DFT results

crystal  symmetry  case  functional  remark  result
TaPd  P4/nmm  As-for-Ta substitution, 1 out of 16  r2SCAN  -  substitution energy 0.51 eV
Sr2NbSbO7  Cm  -  LDA  doubtful: it includes the strain energy of another functional's geometry  formation energy -2.86 eV per atom
K2YO6I (110)  Fm-3m  8.7 Å thick film  r2SCAN  -  ionization energy 5.65 eV
Ca2PtO4 (100)  Pbam  14.3 Å thick film  optB86b-vdW  -  ionization energy 4.40 eV
V2Mo13 (100)  P-1  10.2 Å thick film  BLYP  -  density of states within about 0.2 eV of the Fermi level 0.769 states/eV per atom
CdZn4Te5  Cm  -  PBEsol  -  electron effective mass 0.08 electron masses
MnCo4In3  C2/m  -  HISS  -  magnetic moment 1.41 μB per atom
BeCd2Hg2S5  P1  -  r2SCAN  -  hole mass (harmonic mean over directions) 0.372 m_e; energy of mixing from BeCd4S5 and BeHg4S5 in the I-4 structure 0.238 meV/atom
Ba2LaNbO6  C2/m  -  GW (G₀W₀@HSE06)  -  calculated widest gap near the Fermi level 4.862 eV; calculated gap between filled and empty levels 4.862 eV
NbCrB8  C2/m  -  AM05  -  density of states within about 0.4 eV of the Fermi level 0.223 states/eV per atom; energy of mixing from CrB4 and NbB4 in the Immm structure 53.30 meV/atom
Al3Ga5P2Sb6  Pm  -  HSE06  -  calculated band gap 0.33 eV
magnesium telluride  F-43m  Sn-for-Te substitution, 1 out of 27  r2SCAN  -  net spin moment of the cell 2 μB; largest spin moment on one atom 0.611 μB
diniobium trioxide  C2/c  Ta-for-Nb substitution, 25% Ta doping  PBEsol  -  density of states within about 0.4 eV of the Fermi level 0.270 states/eV per atom
Ru2Co (0001)  P-3m1  12.6 Å thick film  optB88-vdW  -  density of states within about 0.2 eV of the Fermi level 1.566 states/eV per atom; spin polarisation near the Fermi level -6.40 %; largest spin moment on one atom 0.802 μB
Ta2VN3  R32  -  HSE06  -  bulk modulus 369 GPa
In2GaSb3 (110)  C2/m  8.6 Å thick film  HISS  doubtful: it includes the strain energy of another functional's geometry  surface energy 0.45 J/m²
Pd2Au5Ag  Pbam  neutral missing Au atom (site 2 of 3), pure-element reservoirs, 32-atom supercell  LDA  doubtful: it includes the strain energy of another functional's geometry  formation energy 1.64 eV
Sr2LaNbN4  Pmn21  neutral missing Nb atom, pure-element reservoirs, 32-atom supercell  PET-OMat-S (machine-learned potential)  -  formation energy 12.28 eV
HfPt7  I4/mmm  -  PET-OMat-S (machine-learned potential)  -  lowest optical phonon at the zone centre (negative if imaginary) 76.78 cm⁻¹
SrPdAg4  F-43m  neutral Ag antisite on the Pd site, periodic cell with 24 atoms  HSE06  -  density of states within about 0.4 eV of the Fermi level 0.244 states/eV per atom
MgHg3S3Se  R3m  -  HISS+SOC  -  calculated band gap 0.70 eV
MoW3Au8  Imm2  -  WC  doubtful: it includes the strain energy of another functional's geometry  energy of mixing from MoAu2 and WAu2 in the Cmcm structure -1.251 meV/atom
Pb3Cd5S6Te2  Cm  neutral missing Pb atom (next to 1 S and 3 Te), pure-element reservoirs, 32-atom supercell  r2SCAN  -  formation energy 1.40 eV
FeCu2Al4  R-3m  (0001) surface, 13.2 Å film  PBEsol+DMFT  -  largest lasting moment of a d shell in the paramagnet 0.647 μB; largest instantaneous moment of a d shell 1.716 μB; mass enhancement of the quasiparticles 1.569
ScMoC2  -  (11-20) film, ≈8-Å-thick layer with the outermost Sc substituted by Y, indices in the ordered crystal's lattice basis  r2SCAN  doubtful  work function 3.11 eV
LaAuS2  Pc  neutral missing S atom (next to 2 Au), periodic cell with 32 atoms  DD-r2SCANH  -  calculated widest gap near the Fermi level 3.055 eV; calculated gap between filled and empty levels 3.055 eV
La2Ru2Al  Immm  neutral missing Ru atom, pure-element reservoirs, 35-atom supercell  PET-OMAD-S (machine-learned potential)  -  formation energy 0.27 eV
Pt2Pd2Ni5 (100)  C2/m  20.8 Å thick film  HSE06  -  work function 4.38 eV
Ta2CSe2  C2/m  -  r2SCAN+D3(BJ)-ATM  -  volume 17.5 Å³ per atom
W2Nb2VCr3C6  Pm  -  r2SCAN  -  density of states within about 0.4 eV of the Fermi level 0.632 states/eV per atom
TiAu2Al  -  (110) film, ca. 9 Å thick  LDA  -  calculated band gap 0.00 eV
VCo7  P-6m2  Fe-for-Co substitution (site 2 of 3), 1 out of 21  PBEsol  doubtful  substitution energy 0.13 eV